DFT-r2SCAN gives monoclinic SrTl2F8 [C2/m] a mean Bader basin volume (Tl) of 13.6 Å³, a mean Bader basin volume (Sr) of 16.3 Å³ and a mean Bader basin volume (F) of 12.4 Å³.
r2SCAN+rVV10 gives monoclinic Sn2UNa2S6 [C2/m] a mean Bader basin volume (Na) of 9.4 Å³, a mean Bader basin volume (U) of 17.7 Å³, a mean Bader basin volume (Sn) of 21.5 Å³ and a mean Bader basin volume (S) of 31.7 Å³.
r2SCAN+U predicts that triclinic Li2VF5·H2O [P-1] has a mean Bader basin volume (Li) of 3.1 Å³, a mean Bader basin volume (V) of 7.9 Å³, a mean Bader basin volume (O) of 15.2 Å³, a mean Bader basin volume (H) of 1.6 Å³ and a mean Bader basin volume (F) of 15.4 Å³.
DFT-r2SCAN gives tetragonal NiK3O2 [P4_2/mnm] a mean Bader basin volume (K) of 21.1 Å³, a mean Bader basin volume (Ni) of 26.4 Å³ and a mean Bader basin volume (O) of 18.3 Å³.